Calculations on P incorporated on the Si sublattice paired with P incorporated on the Si sublattice in alpha-quartz SiO2 (P3221) (charge +1, spin 1/2, about C1 symmetry, nucleus: Si with 4 O at 1.60 to 1.64 Å, 3.01 Å from the atom with the most spin) with r2SCAN on HSE06 geometries (remark: this charge is never the stable one) yield a net spin on the atom (in its Voronoi cell) of 0.003 electrons.
With DD-PBE0 on HSE06 geometries, we obtain for interstitial Fe paired with interstitial H in diamond cubic Si (Fd-3m) (charge 0, spin 3/2, about Cs symmetry, nucleus: Si with 3 Si at 2.36 to 2.42 Å and 1 Fe at 2.44 Å, 2.44 Å from the atom with the most spin) a net spin on the atom (in its Voronoi cell) of 0.128 electrons.
With PBEsol on HSE06 geometries, we obtain for Ti incorporated on the Si sublattice in beta-Si3N4 (charge -2, spin 1, about Cs symmetry, nucleus: Si with 4 N at 1.67 to 1.76 Å, 3.32 Å from the atom with the most spin, mean of 2 alike) a net spin on the atom (in its Voronoi cell) of 0.008 electrons.
With PBEsol on HSE06 geometries, we obtain for Fe incorporated on the Si sublattice in 4H-SiC (4H polytype, charge -1, spin 5/2, on the hexagonal site of Si, about C3v symmetry, nucleus: Si with 4 C at 1.85 to 1.89 Å, 3.09 Å from the atom with the most spin, mean of 3 alike) a net spin on the atom (in its Voronoi cell) of 0.030 electrons.
With HSE06, we obtain for interstitial Ti in monoclinic HfO2 (P21/c) (charge -1, spin 1/2, about C1 symmetry, nucleus: Ti with 6 O at 2.05 to 2.64 Å and 3 Hf at 2.51 to 2.79 Å, part of the defect and with the most spin) a net spin on the atom (in its Voronoi cell) of 0.475 electrons, a net s spin on the atom (in its PAW sphere) of 0.010 electrons, a net p spin on the atom (in its PAW sphere) of 0.029 electrons and a net d spin on the atom (in its PAW sphere) of 0.361 electrons.